an independent-particle absorption spectrum (r2SCAN, shifted to HSE06's gap) gives Ca2Hf5O12 (space group P-1) a calculated optical absorption edge minus bandgap of 0.30 eV, a Δn(589 nm) of 0.055 and a 589 nm refractive index of 2.01.
an independent-particle absorption spectrum (r2SCAN+rVV10, shifted to HSE06's gap) predicts that MoInTe2Br (space group Pca21) has a calculated optical absorption edge minus bandgap of 0.00 eV, a Δn(589 nm) of 0.869 and a 589 nm refractive index of 4.60.